In2Sb2Se3Te3 (space group C2/m), sheet, 1 layer; rVV10; formation energy: -0.16 eV/atom
YB2C (space group Pbam); DFT-PBEsol; formation energy: -0.59 eV/atom
NiTi2ZrSi4 (space group Pm); DFT (r2SCAN); formation energy: -0.59 eV/atom
Sn4GeSSe9 (space group Cm), 2D sheet, 1L nanosheet; DFT (LDA) (remark: doubtful: it includes the strain energy of another functional's geometry); formation energy: -0.26 eV/atom
scheelite-type LuLiF4; DFT (LDA) (remark: doubtful: it includes the strain energy of another functional's geometry); formation energy: -3.96 eV/atom
Bi2Sb2S3Te3 (space group P2/m); r²SCAN+D3(BJ); formation energy: -0.28 eV/atom
Al2CoHf (space group Cmcm); hybrid DFT (HSE06) (remark: doubtful: it includes the strain energy of another functional's geometry); formation energy: -0.44 eV/atom
BeHg5Te6 (space group Cm); SCAN+rVV10 (remark: doubtful: it includes the strain energy of another functional's geometry); formation energy: -0.16 eV/atom
InZnNi4Hf2 (space group P-3m1); optPBE-vdW (remark: doubtful: it includes the strain energy of another functional's geometry); formation energy: -0.39 eV/atom
SnGaTe (space group R-3m), 2D sheet, 1L nanosheet; vdW-DF-cx (remark: doubtful: it includes the strain energy of another functional's geometry); formation energy: -0.08 eV/atom
Sn2GeSiO8 (space group Imm2); hybrid DFT (HSE06); formation energy: -1.86 eV/atom
LaSeO3F (space group P-1); DFT (r2SCAN); formation energy: -2.54 eV/atom
GaAlSe3 (space group R3c); DFT (LDA) (remark: doubtful: it includes the strain energy of another functional's geometry); formation energy: -0.62 eV/atom
Hf8C2N3 (space group C2/m); hybrid DFT (HSE06) (remark: doubtful: it includes the strain energy of another functional's geometry); formation energy: -1.15 eV/atom
CuTaNbSb3 (space group I212121); PET-OMAD-S (machine-learned potential); formation energy: -0.18 eV/atom
Ni6HfGe6 (space group P6/mmm); PET-OMat-S (machine-learned potential); formation energy: -0.33 eV/atom
Zn2SiSe4 (space group I-42d); DFT (r2SCAN); formation energy: -0.58 eV/atom
ordered PdSe1.25S0.75 (space group R3); MACE-MPA-0 (machine-learned potential); formation energy: -0.23 eV/atom
V3Mo2Cr4 (space group P-3m1); hybrid DFT (HSE06) (remark: doubtful: it includes the strain energy of another functional's geometry); formation energy: 0.37 eV/atom
Ca2Mg3Ag (space group P63/mmc); DFT (LDA) (remark: doubtful: it includes the strain energy of another functional's geometry); formation energy: -0.19 eV/atom
TaHf2Se6 (space group R-3); PET-OMAD-S (machine-learned potential) (remark: doubtful: it includes the strain energy of another functional's geometry); formation energy: -1.13 eV/atom
Cd6Sn2S4TeSe3 (space group Fmm2); DFT (r2SCAN); formation energy: -0.56 eV/atom
Pt2Zn4AlSi (space group P-6m2); r²SCAN+SOC (remark: doubtful: it includes the strain energy of another functional's geometry); formation energy: -0.47 eV/atom
Sc2Se (space group P6_3/mmc); r²SCAN+SOC (remark: doubtful: it includes the strain energy of another functional's geometry); formation energy: -1.13 eV/atom